| compound | case | method | remark | result |
|---|---|---|---|---|
| Y-substituted SrHfO3 perovskite (2 Y replacing Hf, 1 O vacancy, 8-f.u. cell) | unstressed, most stable arrangement identified, Pm space group, pseudo-cubic notation with a ≤ b ≤ c | r2SCAN+rVV10 | not checked against measurements; includes local shifts around the defects | mean polar displacement of Hf along a 0.000 Å; mean polar displacement of Hf along b 0.024 Å; mean polar displacement of Hf along c 0.030 Å; ionic polarization from formal charges 3.4 μC/cm² |
| RP Ca3Hf2O7 | (001) film at +2% biaxial strain, space group Cmc21, the ideal Ruddlesden-Popper cell's axes a ≤ b | DFT (PBEsol) | not checked against measurements | mean polar displacement of Hf along a 0.046 Å; mean polar displacement of Hf along b 0.046 Å; mean polar displacement of Hf along c 0.000 Å; ionic polarization from formal charges 14.7 μC/cm² |
| perovskite SrHfO3 with 4 Ca for Sr in 8 formula units | one quasi-random cell, stress-free, space group Pm, pseudocubic axes a ≤ b ≤ c | DFT (PBEsol) | not checked against measurements; the perovskite cell's tilts and polarity may come from its cation order; includes local shifts around the defects | mean polar displacement of Hf along a 0.000 Å; mean polar displacement of Hf along b 0.006 Å; mean polar displacement of Hf along c 0.007 Å |
| RP Sr3Hf2O7 | (001) film at +2% biaxial strain, space group Cmc21, the ideal Ruddlesden-Popper cell's axes a ≤ b | r2SCAN+rVV10 | not checked against measurements | mean polar displacement of Hf along a 0.018 Å; mean polar displacement of Hf along b 0.018 Å; mean polar displacement of Hf along c 0.000 Å |
| Nb-substituted SrHfO3 perovskite (2 Nb replacing Hf, 1 Sr vacancy, 8-f.u. cell) | minimum-energy configuration among those sampled, fully optimized, P1 symmetry, a ≤ b ≤ c in pseudocubic notation | r2SCAN+rVV10 | not checked against measurements; includes local shifts around the defects | mean polar displacement of Hf along a 0.005 Å; mean polar displacement of Hf along b 0.004 Å; mean polar displacement of Hf along c 0.019 Å |
| Ga-substituted SrHfO3 perovskite (2 Ga replacing Hf, 1 O vacancy, 8-f.u. cell) | lowest arrangement found, stress-free, space group Amm2, pseudocubic axes a ≤ b ≤ c | DFT-LDA | not checked against measurements; its symmetry isn't settled; includes local shifts around the defects | mean polar displacement of Hf along a 0.009 Å; mean polar displacement of Hf along b 0.009 Å; mean polar displacement of Hf along c 0.000 Å; ionic polarization from formal charges 1.1 μC/cm² |
| perovskite (SrHfO3)_8 containing 1 Hf-site Ta and 1 O-site N | minimum-energy configuration among those sampled, fully optimized, P1 symmetry, a ≤ b ≤ c in pseudocubic notation | DFT-LDA | not checked against measurements; includes local shifts around the defects | mean polar displacement of Hf along a 0.003 Å; mean polar displacement of Hf along b 0.003 Å; mean polar displacement of Hf along c 0.005 Å |
| 8-formula-unit perovskite SrHfO3 cell containing 1 Al in place of Hf and 1 H on interstitial sites | minimum-energy configuration among those sampled, fully optimized, P1 symmetry, a ≤ b ≤ c in pseudocubic notation | DFT (PBEsol) | not checked against measurements; includes local shifts around the defects | mean polar displacement of Hf along a 0.006 Å; mean polar displacement of Hf along b 0.002 Å; mean polar displacement of Hf along c 0.005 Å |
| 8-formula-unit perovskite SrHfO3 cell containing 1 N and 1 F in place of O atoms | minimum-energy configuration among those sampled, fully optimized, P1 symmetry, a ≤ b ≤ c in pseudocubic notation | DFT (PBEsol) | not checked against measurements; includes local shifts around the defects | mean polar displacement of Hf along a 0.009 Å; mean polar displacement of Hf along b 0.008 Å; mean polar displacement of Hf along c 0.001 Å; ionic polarization from formal charges 1.5 μC/cm² |